Computed values

With r2SCAN+U, we obtain for Zn2FeV3O11 [P-1] a shear modulus of 40 GPa and a Young's modulus of 109 GPa.
With r2SCAN+rVV10, we obtain for HfSb [P2₁3] a shear modulus of 62.4 GPa and a Young's modulus of 160 GPa.